formula	space group	system	functional	remark	maximum zone-center phonon frequency (no LO-TO splitting) [cm⁻¹]
orthorhombic beryllium silicon nitride	Pna21	ε_biax = -0.8% in the (001) plane	PBEsol	without LO-TO splitting	942